Calculated properties

1. CdTe, In migration by the vacancy mechanism, zinc-blende, on Cd's site, paired with a vacancy of Cd, charge -1: RPA+ on r²SCAN's orbitals (remark: this method missed its lab check) migration barrier (in all three dimensions) 1.34 eV
2. GeO2 in P42/mnm, Ca migration by the interstitial mechanism, rutile, charge +2: HSE06 hybrid DFT migration barrier (along [0 0 1]) 0.35 eV
3. thoreaulite (Ta₂SnO₆), Snᵢ migration, ion charge: 2, path: the easiest: HSE06 on a learned potential's paths migration barrier 0.79 eV
4. yttrium oxide, Fᵢ migration, bixbyite, -1 charge state: HSE06 hybrid DFT (remark: this method missed its lab check) migration barrier (in all three dimensions) 1.88 eV
5. zinc selenide, Pᵢ migration, zinc-blende, -1 charge state: RPA+ on r²SCAN's orbitals (remark: this method missed its lab check) migration barrier (in all three dimensions) 0.76 eV
6. monoclinic ordered Hf₀.₅Zr₀.₅O₂ in Pc, #7, Bᵢ migration, ordered ferroelectric, +3 charge state: r2SCAN meta-GGA migration barrier (along [1 0 0]) 0.84 eV, upper bound on the migration barrier (within the (0 1 0) plane) 1.36 eV, upper bound on the migration barrier (in all three dimensions) 2.67 eV
7. GaN, Mg migration by the interstitial mechanism, wurtzite, charge +2: CCSD(T) embedded in RPA+ (remark: this method missed its lab check) migration barrier (in all three dimensions) 2.18 eV
8. HfO2, Cu migration by the interstitial mechanism, polar orthorhombic, charge +2, unpaired electrons: 1: CCSD(T) embedded in RPA+ (remark: this method missed its lab check) migration barrier (along [0 0 1]) 2.03 eV
9. hexagonal zinc oxide in P6₃mc, #186, Bᵢ migration, wurtzite, +3 charge state: r2SCAN meta-GGA migration barrier (within the (0 0 1) plane) 1.18 eV, upper bound on the migration barrier (in all three dimensions) 1.37 eV
10. Al2Ge2O7 in C2/c, Al migration by the interstitial mechanism, charge: 3, path: the easiest: HSE06 on a learned potential's paths migration barrier 0.92 eV
11. cubic silicon carbide in F4̄3m, #216, Hfᵢ migration, 3C, +4 charge state: r2SCAN meta-GGA migration barrier (in all three dimensions) 2.61 eV
12. BN, Ga migration by the interstitial mechanism, zinc-blende, charge +1: CCSD(T) embedded in RPA+ (remark: this method missed its lab check) migration barrier (in all three dimensions) 5.56 eV
13. Si2N2O, Ag migration by the interstitial mechanism, orthorhombic, charge 0, unpaired electrons: 1: CCSD(T) embedded in RPA+ (remark: The program warned of lost_moment; The program warned of embedding_orbital_count_uncertain and lost_moment; this method missed its lab check) migration barrier (along [0 0 1]) 0.51 eV
14. tin dioxide, vacancy-assisted diffusion of substitutional Si on Sn sites, rutile, -4 charge state: HSE06 hybrid DFT (remark: r2SCAN's value in the smaller cell, where this and the later corrections are taken, differs from the larger cell's by 0.28 eV; this method missed its lab check) migration barrier (along [0 0 1]) 2.17 eV
15. monoclinic WBa₂O₃F₄ in Cc, #9, Ba vacancy hopping, ion charge: 2, path: the easiest: r²SCAN on a learned potential's paths migration barrier 1.34 eV
16. aluminum nitride, Niᵢ migration, wurtzite, +2 charge state, unpaired electrons: 2: r2SCAN meta-GGA (remark: this method missed its lab check) migration barrier (within the (0 0 1) plane) 1.84 eV
17. indium phosphide, Hfᵢ migration, zinc-blende, +2 charge state: RPA+ on HSE06's orbitals migration barrier (in all three dimensions) 1.30 eV
18. ZnS, Br migration by the interstitial mechanism, zinc-blende, charge -1: r2SCAN meta-GGA (remark: this method missed its lab check) migration barrier (in all three dimensions) 0.39 eV
19. tetragonal hafnium silicate in I4₁/amd, #141, interstitial vanadium diffusion, zircon-type, +2 charge state, unpaired electrons: 3: r2SCAN meta-GGA migration barrier (along [0 0 1]) 1.07 eV, upper bound on the migration barrier (in all three dimensions) 3.17 eV
20. gallium oxide, Moᵢ migration, β-phase, +4 charge state, unpaired electrons: 2: RPA+ on r²SCAN's orbitals (remark: r2SCAN's barrier changed by +0.31 eV from the smaller supercell to the larger, so it may not be converged in the cell's size; In r2SCAN a form with the displaced host atom further from the guest, or the host further rearranged, lies up to 0.3 eV below the lowest compact form; this method missed its lab check) migration barrier (along [0 0 1]) 1.36 eV
21. rhombohedral alumina in R3̄c, #167, Znᵢ migration, corundum, +2 charge state: HSE06 hybrid DFT migration barrier (in all three dimensions) 2.07 eV
22. cubic tantalum carbide in Fm3̄m, #225, vacancy-assisted diffusion of substitutional Nb on Ta sites, rock-salt: r2SCAN meta-GGA migration barrier (in all three dimensions) 5.33 eV, top of the highest hop in which the guest moves 5.19 eV
23. gallium phosphide, Inᵢ migration, zinc-blende, +1 charge state: r2SCAN meta-GGA migration barrier (in all three dimensions) 1.20 eV
24. lithium tantalate, Hᵢ migration, rhombohedral, +1 charge state: r2SCAN meta-GGA (remark: this method missed its lab check) migration barrier (along [1 -1 -1]) 0.54 eV